DFT results

## hexafluorobutadiene adsorbed on GaN(0001), with OH on three in four of the top Ga atoms and H2O on the rest, coverage 0.95 per nm², reacted: split into C4H2OF5 (with H2O from the surface, on O) and F (on Ga), 1 C-F bond opened
rev-vdW-DF2//r2SCAN+rVV10 results
remark: not checked against measurements; the slab has an unscreened polarization field; the surface is metastable, as it has a lower form; other products may be lower
ΔE_ads, reactive, from the gas phase (exothermic < 0): -2.48 eV

## HNMe2 adsorbed on chlorinated α-Al2O3(0001), with 5.1 terminal Cl and 5.1 bridging OH per nm², coverage 0.73 per nm², reacted: C2H8N (with H from the surface, unbound)
RPBE-D3//r2SCAN+rVV10 results
remark: not checked against measurements; other products may be lower
ΔE_ads, reactive, from the gas phase (exothermic < 0): -1.96 eV

## hexafluorobutadiene adsorbed on fluorinated bixbyite Y2O3(111), with 3.1 bridging F per nm², coverage 0.52 per nm², reacted: split into C4F4 (on O and Y) and 2 × F (on Y), 2 C-F bonds opened
RPBE-D3//r2SCAN+rVV10 results
remark: not checked against measurements; other products may be lower
ΔE_ads, reactive, from the gas phase (exothermic < 0): -2.43 eV

## CF3 adsorbed on Si(111), with one H on each top Si atom, coverage 0.87 per nm², reacted: CHF3 (with H from the surface, unbound)
r2SCAN+rVV10 results
remark: not checked against measurements; other products may be lower
ΔE_ads, reactive, from the gas phase (exothermic < 0): -1.30 eV

## Hf(NEtMe)4 adsorbed on bare Ti(0001), coverage 0.64 per nm², reacted: split into HfC12H30N4 (on Ti) and 2 × H (on Ti), 3 C-H bonds opened and 1 Hf-H and 1 Hf-C bonds formed
vdW-DF2 results
remark: the same calculation in r2SCAN+rVV10 missed its lab check; other products may be lower
ΔE_ads, reactive, from the gas phase (exothermic < 0): -4.74 eV